{"compound": "Fe4 Ni1 Pd4", "space_group": "#139", "method": "HSEsol", "remark": "doubtful: the run may have ended in a false, metastable or unconverged electronic or spin state", "density of states within about 0.2 eV of the Fermi level [states/eV per atom]": 0.420, "spin polarisation near the Fermi level [%]": -45.72, "largest spin moment on one atom [μB]": 3.394}